DFT results

PET-OMAD-S (machine-learned potential) predicts that InGaAlSb3 [P1] (P1 atomic arrangement with 56% mixed pairs) has a relative energy E_rel (reference: Cm ordering) of 0.163 meV atom⁻¹.